DFT results

dissociation of adsorbed SiHOC(CH3)(CHC(CH3)(O)) into adsorbed SiOC(CH3)(CHC(CH3)(O)) and an adsorbed H atom on the (100) surface of Ir
functional: optB88-vdW//rev-vdW-DF2
remark: the same calculation in rev-vdW-DF2 missed its lab check; the barrier may be far too high, as the top wasn't joined to the reactant; no saddle, as the path falls straight to the products
energy of the proposed path's top above the adsorbed reactant: 0.63 eV